Simulation summary

With HSE06, we obtain for the F–N complex (F_O–N_O) in theta-alumina (charge -1, spin 1/2, on the O site with 3 Al at a mean 1.83 Å and the O site with 4 Al at a mean 1.93 Å, about C1 symmetry, nucleus: Al with 6 O at 1.78 to 2.04 Å, 3.23 Å from the atom with the most spin) (remark: this charge is never the stable one; the isotropic part lacks core polarization) an aluminum-27 A-tensor principal value closest to zero of 77.9 MHz, a principal ²⁷Al hyperfine coupling of second-largest magnitude of 77.9 MHz and a largest-magnitude principal value of the ²⁷Al hyperfine tensor of 86.3 MHz. With HSE06, we obtain for the Ga–vacancy complex (Ga_Al–V_N) in aluminum nitride (charge +2, spin 1/2, about Cs symmetry, nucleus: Al with 3 N at 1.82 Å, 3.63 Å from the atom with the most spin) (remark: the isotropic part lacks core polarization) an aluminum-27 A-tensor principal value closest to zero of -2.84 MHz, a principal ²⁷Al hyperfine coupling of second-largest magnitude of -9.39 MHz and a largest-magnitude principal value of the ²⁷Al hyperfine tensor of -9.39 MHz.